Computed values

1. α-cristobalite SiO2(101) with 4.9 single silanols per nm², C atom (in C8H19HfN2; bonded to H, N, C and Hf) of the adsorbed product of the step O-Hf(NEt2)3* → O-Hf(NEt2)(NEtCHMe)* + HNEt2 (earlier: Hf(NEt2)4 binds at O-H and loses NEt2 as HNEt2), coverage 0.61 per nm²: HSE06 ΔSCF on r2SCAN+rVV10 geometries (remark: not checked against measurements; the product may have lower forms) core-level C 1s binding-energy shift (relative to C bonded to 2 H, N and C in gaseous Hf(NEt2)4, a mean over 8 such atoms) -1.87 eV
2. clean rutile-SnO2(110) slab, C atom (in C2H6N; bonded to 3 H and N; one of 2 alike) of reacted HfCp(NMe2)3 (split into C9H17HfN2 (on O) and C2H6N (on Sn)), θ = 0.78 nm⁻²: r2SCAN ΔSCF on r2SCAN+rVV10 geometries (remark: not checked against measurements; other products may be lower) C 1s binding energy shift vs. C bound to 3 H and N in HfCp(NMe2)3 vapor 0.23 eV, initial-state contribution to ΔEB(C 1s), referenced to the C site with one N and 3 H neighbors in Hf(C5H5)(NMe2)3(g) 1.41 eV, ΔBE_final(C 1s) (screening term, vs C bonded to 3 H and N in gas-phase HfCp(NMe2)3) -1.18 eV
3. bare Ir(111) slab, C atom (in C2H5Ga; bonded to 3 H and C) of reacted GaEt3 (split into C2H5Ga (on Ir) and 2 × C2H5 (on Ir)), θ = 0.98 nm⁻²: r2SCAN ΔSCF on r2SCAN+rVV10 geometries (remark: not checked against measurements; other products may be lower; a charge-transfer final state, so the main line may lie higher) C 1s CLS (reference: C bonded to 3 H and C in gas-phase Et3Ga, work function φ of the adsorbate-free surface added) -0.30 eV, final-state (screening) part of the C 1s shift (relative to C bonded to 3 H and C in gaseous GaEt3, after adding the adsorbate-free surface's work function) -1.66 eV
4. Ru(0001) with 1 ML of H in fcc sites, C atom (in C16H41HfN4, which has no bond to the surface; bonded to 2 H, N and C; C-N 1.46 Å, C-C 1.53 Å; one of 5 alike) of reacted Hf(NEt2)4 (turned into C16H41HfN4 (with H from the slab, with no bond to the surface)), θ = 0.63 nm⁻²: r2SCAN ΔSCF on r2SCAN+rVV10 geometries (remark: not checked against measurements; other products may be lower; the hole is probably overscreened in this small cell; a charge-transfer final state, so the main line may lie higher) core-level C 1s binding-energy shift (relative to C bonded to 2 H, N and C in gaseous Hf(NEt2)4, a mean over 8 such atoms, after adding the adsorbate-free surface's work function) 1.00 eV, final-state (screening) part of the C 1s shift (relative to C bonded to 2 H, N and C in gaseous Hf(NEt2)4, a mean over 8 such atoms, after adding the adsorbate-free surface's work function) -0.81 eV
5. bare Ta(110) slab, C atom (in C4H12NSi; bonded to 3 H and Si, and to Ta of the surface) of reacted SiMe2(NMe2)2 (split into C4H12NSi (on Ta), C2H5N (on Ta) and H (on Ta)), θ = 0.81 nm⁻²: PBEsol ΔSCF on r2SCAN+rVV10 geometries (remark: not checked against measurements; other products may be lower) C 1s CLS (reference: C bonded to 3 H and Si in gaseous BDMADMS, adsorbate-free surface WF added) -0.67 eV
6. bare (100)-oriented silicon surface with asymmetric dimers in a primitive (2×2) pattern, C atom (in C5H5; bonded to H and 2 C; C-C 1.36 to 1.47 Å; one of 2 alike) of the adsorbed product of the step MgCp2 → Mg(C5H5)* + C5H5*, θ = 0.85 nm⁻²: r2SCAN ΔSCF on r2SCAN+rVV10 geometries (remark: not checked against measurements; the product may have lower forms; less sure, as electrons probably drifted into a level that the hole pulls down) C 1s BE shift from Cp2Mg vapor (reference atom: C bonded to H, 2 C and Mg) -0.35 eV, core-hole screening (final-state) term of the C 1s shift relative to C bonded to H, 2 C and Mg in gaseous bis(cyclopentadienyl)magnesium -2.05 eV
7. hydroxylated monoclinic ZrO2(-111) surface (4.5 bridging OH/nm²), C atom (bonded to O and Ru; one of 2 alike) of intact adsorbed RuCpEt(CO)2, θ = 0.75 nm⁻²: PBEsol ΔSCF on r2SCAN+rVV10 geometries (remark: not checked against measurements) core-level C 1s binding-energy shift (relative to C bonded to O and Ru in gaseous RuCpEt(CO)2) -0.34 eV
8. bare, unpassivated (100) TiN, C atom (bonded to 3 H and N; one of 6 alike) of intact adsorbed HfCp(NMe2)3, θ = 0.86 nm⁻²: PBEsol ΔSCF on r2SCAN+rVV10 geometries (remark: not checked against measurements; the hole is probably overscreened in this small cell) C 1s CLS (ref.: C bonded to 3 H and N in HfCp(NMe2)3 gas, WF of adsorbate-free surface added) -1.68 eV
9. bare, unpassivated (110) GaAs, C atom (bonded to 3 H and N; one of 10 alike) of intact adsorbed Ta(NMe2)5, θ = 0.74 nm⁻²: r2SCAN ΔSCF on r2SCAN+rVV10 geometries (remark: not checked against measurements) shift of the C 1s binding energy relative to C bonded to 3 H and N in gaseous Ta(NMe2)5 -0.29 eV, initial-state part of the C 1s shift (relative to C bonded to 3 H and N in gaseous Ta(NMe2)5) 1.00 eV, final-state (screening) part of the C 1s shift (relative to C bonded to 3 H and N in gaseous Ta(NMe2)5) -1.29 eV
10. bare Ge(100), with buckled dimers (p(2×2)), C atom (bonded to H and 2 C; one of 4 alike) of intact adsorbed benzotriazole, coverage 0.78 per nm²: r2SCAN ΔSCF on r2SCAN+rVV10 geometries (remark: not checked against measurements; less sure, as electrons probably drifted into a level that the hole pulls down) core-level C 1s binding-energy shift (relative to C bonded to H and 2 C in gaseous benzotriazole, a mean over 4 such atoms) -0.16 eV, final-state (screening) part of the C 1s shift (relative to C bonded to H and 2 C in gaseous benzotriazole, a mean over 4 such atoms) -1.56 eV
11. amorphous Al2O3 with 7.2 OH per nm², C atom (in C16H41N4Ta; bonded to N and 3 C) of reacted Ta(NtBu)(NEt2)3 (turned into C16H41N4Ta (with H2 from the slab, on O)), coverage 0.45 per nm²: r2SCAN ΔSCF on r2SCAN+rVV10 geometries (remark: not checked against measurements; one small patch, and a learned potential made the glass; the surface is metastable, as it has a lower form; other products may be lower) core-level C 1s binding-energy shift (relative to C bonded to N and 3 C in gaseous Ta(NtBu)(NEt2)3) -0.04 eV, initial-state part of the C 1s shift (relative to C bonded to N and 3 C in gaseous Ta(NtBu)(NEt2)3) 0.48 eV, final-state (screening) part of the C 1s shift (relative to C bonded to N and 3 C in gaseous Ta(NtBu)(NEt2)3) -0.52 eV
12. bare W(110) slab, C atom (in CH3; bonded to 3 H, and to 3 W of the surface) of the adsorbed product of the step NMe2* → NMe* + CH3* (earlier: NMe2 is adsorbed alone), θ = 0.88 nm⁻²: r2SCAN ΔSCF on r2SCAN+rVV10 geometries (remark: not checked against measurements; the product may have lower forms) core-level C 1s binding-energy shift (relative to C bonded to 3 H and N in gaseous HNMe2, after adding the adsorbate-free surface's work function) -2.01 eV, initial-state part of the C 1s shift (relative to C bonded to 3 H and N in gaseous HNMe2, after adding the adsorbate-free surface's work function) 1.70 eV, final-state (screening) part of the C 1s shift (relative to C bonded to 3 H and N in gaseous HNMe2, after adding the adsorbate-free surface's work function) -3.71 eV
13. 4H-SiC, Be dopant on a Si site (Be(Si)), 4H polytype, charge -2, on the Si site with 4 C at 1.89 to 1.90 Å, atom: C with 3 Si at 1.83 to 1.84 Å and 1 Be at 1.90 Å, 1.9 Å from the defect: PBEsol ΔSCF on r2SCAN geometries (remark: such values missed their lab check) C 1s binding energy shift with respect to the corresponding site in the pristine bulk -1.66 eV, C 1s XPS chemical shift vs. the mean of all carbon sites in the defect-free crystal -1.64 eV
14. SiO2/4H-SiC (polar faces), C atom (bonded to 4 Si at 1.85 to 2.14 Å; 3.0 Å from the defect's centre; 3.9 Å into the 4H-SiC from the interface at the Si face (0001) of 4H-SiC) at a C vacancy (charge -2; 6.4 Å into the 4H-SiC from the interface at the Si face (0001) of 4H-SiC) in a stack: PBEsol ΔSCF on HSE06 geometries (remark: atoms' shifts narrowly missed their lab check; one small model of the interface) C 1s XPS peak shift toward higher binding energy relative to the mean line inside defect-free 4H-SiC -1.24 eV, C 1s initial-state shift with respect to the average binding energy in the interior of the 4H-SiC without the defect -1.03 eV, screening term in ΔEB(C 1s), with the mean line inside the defect-free 4H-SiC taken as zero -0.21 eV
15. bare Cu(111), C atom (bonded to 2 H, O and C; one of 2 alike) of intact adsorbed ethylene glycol, coverage 1.14 per nm²: PBEsol ΔSCF on r2SCAN+rVV10 geometries (remark: not checked against measurements) core-level C 1s binding-energy shift (relative to C bonded to 2 H, O and C in gaseous glycol, a mean over 2 such atoms, after adding the adsorbate-free surface's work function) -1.46 eV
16. fluorinated wurtzite ZnO(0001), with 5.6 bridging F per nm², C atom (in C2H3O2; bonded to 2 O and C) of reacted acetic acid (split into C2H3O2 (on Zn) and H (on F)), θ = 0.92 nm⁻²: HSE06 ΔSCF on r2SCAN+rVV10 geometries (remark: not checked against measurements; the slab has an unscreened polarization field; other products may be lower; less sure, as electrons probably drifted into a level that the hole pulls down) C 1s BE shift (reference: C attached to C and 2 O in AcOH vapor) -1.24 eV